We ran PET-OMat-S (machine-learned potential) on Cl6Cs2GePb in P4/mmm (remark: without LO-TO splitting) and found that its highest zone-center phonon frequency is 230 cm-1.
We ran PBEsol on niobium titanium nitride (Nb2TiN3) in I4/mmm and found that its volume is 10.1 Å³/atom.
When cadmium lead oxide (Cd3Pb5O8) in Imm2 is calculated with HSE06, the computed smallest direct gap is 2.366 eV.
We ran PBE+D3(BJ) on GePbSn2 in Pmm2 and found that its volume is 33.9 Å³/atom.
We ran r²SCAN on nickel tungsten oxide (NiWO4) in P2/c (spins alternating (001) planes) and found that its density is 7.972 g/cm³ and its mean distance to the nearest neighbour is 1.883 Å.
When N4PbSi2 in P21/m is calculated with PBEsol, the bulk modulus is 170 GPa.
When ordered Zr0.5Ti0.5O2 in Pnc2 is calculated with PBEsol, the volume is 11.2 Å³/atom.
We ran PBE on W3MoO12 in Pmm2 (+2.25% biaxial strain in the (001) plane) and found that its volume is 14.7 Å³/atom.
When O6Si2Sn in C222 (+2.4% uniaxial strain along [010]) is calculated with MACE-MPA-0 (machine-learned potential), the energy relative to the unstrained cell is 1.741 meV/atom and the uniaxial stress, positive in tension is 1.476 GPa.
We ran PET-MAD-S 1.6 (machine-learned potential) on ordered In0.5Ga0.5N in Pmc21 (+0.75% uniaxial strain along [010]) and found that its lowest optical phonon at the zone centre (negative if imaginary) is 92.02 cm⁻¹.
We ran LDA on ordered GaSb0.25As0.5P0.25 in P-42m and found that its volume is 22.9 Å³/atom.
When cobalt platinum palladium silicide (Co2Pt3PdSi3) in Amm2 (+2.25% uniaxial strain along [100]) is calculated with PBEsol (remark: doubtful), the lattice constant b is 10.92 Å, the lattice constant c is 6.244 Å, the shortest distance from Pd to its first shell of neighbours is 2.342 Å, the longest distance from Pd to its first shell of neighbours is 2.390 Å and the mean transverse strain is -0.858 %.
We ran LDA on Ti2TaMoSi4 in Pmm2 (+1.5% biaxial strain in the (001) plane, other dimensions held) and found that its density of states within about 0.2 eV of the Fermi level is 0.496 states/eV per atom.
We ran PBEsol on the Ru-Cu compound Ru5Cu3 in Im-3m (at 2 GPa) and found that its lattice constant a is 5.894 Å, its density is 11.29 g/cm³, its mean distance to the nearest neighbour is 2.552 Å, its shortest distance from Ru to its first shell of neighbours is 2.552 Å, its longest distance from Ru to its first shell of neighbours is 2.552 Å and its change in volume is -0.762 %.
We ran PBEsol on the Ni-Cu-Zn compound NiCu2Zn in P4/mmm (at 3 GPa) and found that its resistivity times mean free path, ρλ (in the basal plane) is 9.346 10⁻¹⁶ Ω m² and its resistivity times mean free path, ρλ (along c) is 18.21 10⁻¹⁶ Ω m².
We ran PBE+D3(BJ) on ordered Sn0.5Ge0.5S0.5Se1.5 in Pm and found that its lattice constant a is 6.358 Å, its lattice constant b is 3.684 Å, its lattice constant c is 11.80 Å, its density is 5.530 g/cm³, its mean distance to the nearest neighbour is 2.584 Å and its β of the conventional cell is 90.07 °.
We ran revPBE on the Ni-Cu compound NiCu2 in I4/mmm and found that its mean Fermi velocity is 4.470 10⁵ m/s.
When YTe in F-43m is calculated with PBEsol (remark: doubtful: it includes the strain energy of another functional's geometry), the energy relative to the P-6m2 structure is 500.0 meV/atom.
We ran PBEsol on cesium lithium bismuth bromide (Cs2LiBiBr6) in Fm-3m (+0.5% uniaxial strain along [111]) (remark: without LO-TO splitting) and found that its highest zone-center phonon frequency is 206 cm-1.
We ran rev-vdW-DF2 on tungsten niobium oxide (WNbO4) in Cmmm and found that its volume is 11.6 Å³/atom.
We ran PBEsol on Ge2N4Si in I-42d (-3% uniaxial strain along [100]) and found that its computed band gap is 2.47 eV.
When TaNbMo2P4 in Amm2 (+3% biaxial strain in the (001) plane, other dimensions held) is calculated with PBE, the density of states within about 0.2 eV of the Fermi level is 0.532 states/eV per atom, the energy relative to the unstrained cell is 40.50 meV/atom and the mean in-plane stress, positive in tension is 13.42 GPa.
We ran revPBE on wurtzite ClCu (-0.8% uniaxial strain along [1-100]) and found that its mean electron effective mass is 0.29 m_e. Experimentally, unstrained ClCu (cubic (Td), F-43m) has an electron mass of 0.4 m_e (single crystal).
We ran rigid-ion Morse (force field) on Ruddlesden-Popper Ba2O4Sn in I4/mmm (+3% biaxial strain in the (001) plane) and found that its lowest optical phonon at the zone centre (negative if imaginary) is 81.77 cm⁻¹.